First-principles data

Task: estimate the a mean-field microkinetic model on r²SCAN+rVV10//rev-vdW-DF2 (worse than guessing on published processes) result for thermal ALD of Ir on Ir(211) from Ir(CH2CHCH2)3, then N2H4 (doses: 10 Pa for 2 s then 100 Pa for 10 s, with 5 s purges) (remark: this model missed its lab check; every site acts as a step edge in the model; the precursor already loosens a ligand as it lands; the model has no sink for the precursor's carbon, so any that stays limits growth; unlimited, CVD-like growth from an endless supply of gas, with solid C favoured; may be a numerical spike).
Answer: net Ir growth per cycle (300 °C) 40 atoms/nm²